TiSn3Se8 [P2/m], +1.2% uniaxial strain along [100] by r²SCAN+D3(BJ) -> density of states within about 0.4 eV of the Fermi level 0.238 states/eV per atom, energy relative to the unstrained cell 1.084 meV/atom, uniaxial stress, positive in tension 1.098 GPa
Ni4NbWAl6 [C2/m] by MS-PBEl -> density of states within about 0.4 eV of the Fermi level 0.547 states/eV per atom
Ta3MoW2B6 [C2] by GGA-PBEsol -> density of states within about 0.4 eV of the Fermi level 0.335 states/eV per atom, shear modulus (Hill average) 210.5 GPa, Young's modulus (Hill average) 519.5 GPa, highest zone-centre vibration of the computed cell 688.4 cm⁻¹, energy of mixing from TaMoB2 and TaWB2 in the Amm2 structure -1.481 meV/atom, Poisson's ratio (Hill average) 0.234
ordered WS0.25Se1.75 [P3m1] by r²SCAN+rVV10 -> density of states within about 0.4 eV of the Fermi level 0.439 states/eV per atom
FeCo2Ir6 [P-31m] by LDA (remark: not the ground state) -> density of states within about 0.4 eV of the Fermi level 1.213 states/eV per atom, spin polarisation near the Fermi level -6.40 %, largest spin moment on one atom 2.388 μB
W3VSe4Te4 [Pmm2] by r²SCAN -> density of states within about 0.4 eV of the Fermi level 0.268 states/eV per atom
Sr2PdAlGa2 [P-6m2] by vdW-DF3-opt1 -> density of states within about 0.4 eV of the Fermi level 0.601 states/eV per atom, energy of mixing from Sr2PdGa3 and Sr2PdAl3 in the P-6m2 structure -1.460 meV/atom
Ni3Sb [Pm-3m] by AM05 -> density of states within about 0.4 eV of the Fermi level 0.782 states/eV per atom
GaSb6P2As5 [R3m] by r²SCAN -> density of states within about 0.4 eV of the Fermi level 0.206 states/eV per atom
HfCdGa2 [C2/m] by r²SCAN+D3(BJ)-ATM -> density of states within about 0.4 eV of the Fermi level 0.291 states/eV per atom
CGe12Si3 [P3m1] by HISS -> density of states within about 0.4 eV of the Fermi level 0.027 states/eV per atom
Li2LaPd2 [Fmmm] by r²SCAN+SOC -> density of states within about 0.4 eV of the Fermi level 0.379 states/eV per atom
Hg3Cu [Pm-3m] by r²SCAN -> density of states within about 0.4 eV of the Fermi level 0.346 states/eV per atom, highest zone-centre vibration of the computed cell 129.1 cm⁻¹
IrGe [Pnma] by HSE06 -> density of states within about 0.4 eV of the Fermi level 0.385 states/eV per atom
Ta3AgAu2 [C2/m] by WC -> density of states within about 0.4 eV of the Fermi level 0.792 states/eV per atom
antiperovskite Co3MgC by WC -> density of states within about 0.4 eV of the Fermi level 0.999 states/eV per atom, spin polarisation near the Fermi level -23.46 %, largest spin moment on one atom 0.293 μB
PdCd [Pmma], on the lattice of PdAg by HSE06 -> density of states within about 0.4 eV of the Fermi level 0.229 states/eV per atom
HfZr5AuSn [Pmm2] by GGA-PBEsol -> density of states within about 0.4 eV of the Fermi level 0.821 states/eV per atom, shear modulus (Hill average) 65.77 GPa, Young's modulus (Hill average) 167.2 GPa, highest zone-centre vibration of the computed cell 254.1 cm⁻¹, energy of mixing from Zr6AuSn and Hf6AuSn in the Pm-3 structure 0.984 meV/atom, Poisson's ratio (Hill average) 0.271
Ir8PdPt [P4/m] by r²SCAN -> density of states within about 0.4 eV of the Fermi level 1.032 states/eV per atom, highest zone-centre vibration of the computed cell 207.1 cm⁻¹, energy of mixing from Ir4Pt and Ir4Pd in the I4/m structure 0.157 meV/atom
Ta2TiCN2 [Ama2] by HSE06 -> density of states within about 0.4 eV of the Fermi level 0.262 states/eV per atom
ZrNb3Pd4Ga4 [Cm] by SG4 -> density of states within about 0.4 eV of the Fermi level 0.450 states/eV per atom
Ca6AgAuSn4 [I4/mmm] by SOGGA -> density of states within about 0.4 eV of the Fermi level 0.457 states/eV per atom
InAl5N4P2 [P3m1] by MS1 -> density of states within about 0.4 eV of the Fermi level 0.111 states/eV per atom
Mg4Mn4SnSi2Ge [I4mm] by SCAN -> density of states within about 0.4 eV of the Fermi level 0.475 states/eV per atom, spin polarisation near the Fermi level -14.78 %, largest spin moment on one atom 3.530 μB